Simulation summary

compound & space group & case & theory & typical nearest-neighbor distance d(Ti–Ti) [Å] & typical nearest-neighbor distance from Ti to Ir [Å] & typical nearest-neighbor distance d(Ir–Ir) [Å] \\
\hline
Ir & Fm-3m, cubic & random distribution of Ti on the Ir sublattice, 12.0 defects per 100 lattice sites & PBEsol & 2.86 & 2.64 & 2.68 \\